Simulation summary

| crystal | space group | case | functional | remark | result |
|---|---|---|---|---|---|
| anatase titania | - | N(O) center, μ_tot(q = +1) = 0 μB, μ_tot(q = 0) = 1 μB, q = +1 in a metastable atomic configuration | HSE06 hybrid DFT | one charge is never the lowest (negative U); a lower electronic state was found; such values missed their lab check | emission FWHM at 0 K for electron capture in charge state +1 0.58 eV |
| silicon | - | Zn(Si)–Si(i) center, total magnetic moment 0 μB for q = +2 and 1 μB for q = +1 | DD-r²SCAN | it has rearranged away from the named sites; such values missed their lab check | emission FWHM at 0 K for electron capture in charge state +2 0.05 eV; PL FWHM (0 K, hole capture, initial charge +1) 0.05 eV |
| α-Al2O3 | R-3c | Ag on Al's site, net spin 1 μB at charge +1 and 2 μB at charge 0 | HSE06 hybrid DFT | such values missed their lab check | emission FWHM at 0 K for electron capture in charge state +1 0.72 eV |
| aluminum nitride | - | S(N)–Va(Al) center, total magnetic moment 1 μB for q = -1 and 0 μB for q = -2 | HSE06 hybrid DFT | such values missed their lab check | emission FWHM at 0 K for electron capture in charge state -1 0.57 eV |
| 4H-silicon carbide | #186 | N(C)–Va(C) center, h and k C sites, moment 0 μB for q = +3 and 1 μB for q = +2, metastable structure for q = +2 | HISS | the pair isn't bound at some charges; such values missed their lab check | emission FWHM at 0 K for electron capture in charge state +3 0.37 eV; PL FWHM (0 K, hole capture, initial charge +2) 0.43 eV |
| molybdenite (molybdenum(IV) sulfide) | #194 | Re(Mo) center, total magnetic moment 0 μB for q = +1 and 1 μB for q = 0 | DD-r²SCAN | such values missed their lab check | PL FWHM (0 K, hole capture, initial charge 0) 0.17 eV |
| α-quartz silicon dioxide | #154 | S(O)–Sn(Si) center, μ_tot(q = +3) = 1 μB, μ_tot(q = +2) = 0 μB, q = +2 in a metastable atomic configuration | r2SCAN meta-GGA | it has rearranged away from the named sites; one charge is never the lowest (negative U); an unsure charge correction; such values missed their lab check | emission FWHM at 0 K for electron capture in charge state +3 0.58 eV |
| m-hafnium dioxide | - | Sn(Hf)–Ta(Hf) center, μ_tot(q = -1) = 0 μB, μ_tot(q = -2) = 1 μB, q = -1 in a metastable atomic configuration | DD-r²SCAN | the host also self-traps holes; such values missed their lab check | PL FWHM (0 K, hole capture, initial charge -2) 0.53 eV |
| β-silicon nitride | - | O(N)–Va(N) center, first N site 3-coordinate by Si, mean 1.73 Å, second N site 3-coordinate by Si, mean 1.74 Å, spin-only moments 0 μB (charge 0) and 1 μB (charge -1), charge -1 in a higher-lying local minimum | HISS | such values missed their lab check | PL FWHM (0 K, hole capture, initial charge -1) 0.61 eV |
| carbon | #227 | Pt(C) center, μ_tot(q = 0) = 2 μB, μ_tot(q = -1) = 3 μB, q = 0 in a metastable atomic configuration | HSE06 hybrid DFT | such values missed their lab check | emission FWHM at 0 K for electron capture in charge state 0 0.19 eV; PL FWHM (0 K, hole capture, initial charge -1) 0.21 eV |
| rutile germanium oxide | - | Fe(Ge) center, μ_tot(q = 0) = 4 μB, μ_tot(q = -1) = 5 μB, q = 0 in a metastable atomic configuration | HISS | such values missed their lab check | emission FWHM at 0 K for electron capture in charge state 0 0.74 eV |
| indium(III) phosphide | - | Sb(In) center, total magnetic moment 1 μB for q = +1 and 0 μB for q = 0 | DD-r²SCAN | such values missed their lab check | PL FWHM (0 K, hole capture, initial charge 0) 0.16 eV |